DFT results

At the the study of adsorption in BEEF-vdW (on RPBE's structures) level, RhSr(010) (Cmcm, #63) (slab: large) shows a BEEF-vdW ensemble uncertainty in the H adsorption energy of 0.07 eV, a BEEF-vdW uncertainty in the adsorption energy of CH₃ of 0.12 eV and a BEEF-vdW error estimate for the adsorption energy of H relative to that of CH₃ of 0.08 eV.